DFT results

- Ni5Mn (#65), +3.38% shear strain between [100] and [010]: optB86b-vdW net spin moment 1.01 Bohr magnetons per atom
- B4N2PAs (#156): hybrid DFT (HSE06) (remark: doubtful) calculated band gap 0.39 eV